Simulation summary

(0001)-oriented hexagonal SrAgP surface in P63/mmc, terminated by a half layer of Sr, with AgP beneath
functional: DFT-r2SCAN
remark: The ionisation energy lies outside the usual range, so it may be wrong
average surface stress (fxx + fyy)/2 (positive in tension): 0.1 N/m

(001)-oriented monoclinic LaCuMgS3 surface in P21/m, S-terminated, with MgS beneath
functional: DFT-r2SCAN
average surface stress (fxx + fyy)/2 (positive in tension): 2.2 N/m

(110)-oriented orthorhombic TiCoB3 surface in Cmcm, Ti-terminated, with Co beneath
functional: DFT-r2SCAN
average surface stress (fxx + fyy)/2 (positive in tension): 1.6 N/m

La3Mg4Zn4 in Immm, (121) surface, ending in Mg over Zn
functional: DFT-r2SCAN
average surface stress (fxx + fyy)/2 (positive in tension): 0.7 N/m

(100)-oriented monoclinic ZrNbO4 surface in C2/m, O-terminated, with Nb, O and O beneath
functional: DFT-r2SCAN
average surface stress (fxx + fyy)/2 (positive in tension): -2.9 N/m

Sr2CoO4 in I4/mmm, (101) surface, ending in half a plane of O over Sr
functional: DFT-r2SCAN
average surface stress (fxx + fyy)/2 (positive in tension): 1.1 N/m

(110)-oriented orthorhombic YCo2RhSi2 surface in Imma, terminated by a half layer of Rh, with Si beneath
functional: DFT-r2SCAN
average surface stress (fxx + fyy)/2 (positive in tension): 2.0 N/m

(10-10)-oriented trigonal Ti6O surface in P-31m, terminated by 2 Ti, with Ti2O beneath
functional: DFT-r2SCAN
average surface stress (fxx + fyy)/2 (positive in tension): 2.7 N/m

(102)-oriented tetragonal MgCdZn2Te4 surface in I-42m, MgCdZn2Te4-terminated, with MgCdZn2Te4 beneath
functional: r²SCAN+rVV10
average surface stress (fxx + fyy)/2 (positive in tension): 0.2 N/m

(001)-oriented monoclinic La2W2Si2C surface in C2/m, LaSi-terminated, with W beneath
functional: DFT-r2SCAN
average surface stress (fxx + fyy)/2 (positive in tension): 1.7 N/m

WRu3 in P63/mmc, (10-11) surface, ending in 2 Ru over WRu
functional: DFT-r2SCAN
average surface stress (fxx + fyy)/2 (positive in tension): 3.7 N/m

(10-11)-oriented rhombohedral K8Na3Tl13 surface in R-3m, terminated by a half layer of Na, with 2 K beneath
functional: DFT-r2SCAN
average surface stress (fxx + fyy)/2 (positive in tension): 0.1 N/m

(111)-oriented cubic Laves phase ScFe2 surface, terminated by a half layer of Fe, with Sc beneath
functional: DFT-r2SCAN
average surface stress (fxx + fyy)/2 (positive in tension): 1.8 N/m

(10-11)-oriented hexagonal CaHg2 surface in P6/mmm, Hg-terminated, with Ca beneath
functional: DFT-r2SCAN
average surface stress (fxx + fyy)/2 (positive in tension): 0.4 N/m

(201)-oriented monoclinic SrBi2O4 surface in C2/m, Bi-terminated, with O beneath
functional: r²SCAN+rVV10
average surface stress (fxx + fyy)/2 (positive in tension): 0.1 N/m

(110)-oriented orthorhombic Rb2CuBr2Cl2 surface in Cmce, Cl-terminated, with Br beneath
functional: r²SCAN+rVV10
average surface stress (fxx + fyy)/2 (positive in tension): 0.1 N/m

(001)-oriented orthorhombic Ti4ZnGa3 surface in Fmmm, terminated by a half layer of ZnGa, with 2 Ti beneath
functional: DFT-r2SCAN
average surface stress (fxx + fyy)/2 (positive in tension): 1.1 N/m

(001)-oriented orthorhombic KBrO4 surface in Pnma, O-terminated, with O and K beneath
functional: DFT-r2SCAN
average surface stress (fxx + fyy)/2 (positive in tension): 0.3 N/m

(10-11)-oriented rhombohedral Mg4PdPt2Ag surface in R-3m, terminated by a half layer of Ag, with Mg beneath
functional: DFT-r2SCAN
average surface stress (fxx + fyy)/2 (positive in tension): 1.3 N/m

ScNb4C4 in I4/m, (310) surface, ending in Nb over ScNb2C4
functional: DFT-r2SCAN
average surface stress (fxx + fyy)/2 (positive in tension): 3.4 N/m

(100)-oriented orthorhombic ErNiGa surface in Pnma, Er-terminated, with Ga beneath
functional: DFT-r2SCAN
average surface stress (fxx + fyy)/2 (positive in tension): 1.1 N/m

(001)-oriented orthorhombic SnBrCl surface in Pnma, Br-terminated, with Sn beneath
functional: r²SCAN+rVV10
average surface stress (fxx + fyy)/2 (positive in tension): 0.1 N/m

(0001)-oriented hexagonal YRu3Si2 surface in P6/mmm, terminated by a half layer of YSi2, with 3 Ru beneath
functional: DFT-r2SCAN
average surface stress (fxx + fyy)/2 (positive in tension): 1.8 N/m

(111)-oriented Heusler Co2TaAl surface, terminated by a half layer of Al, with Co beneath
functional: DFT-r2SCAN
average surface stress (fxx + fyy)/2 (positive in tension): 1.8 N/m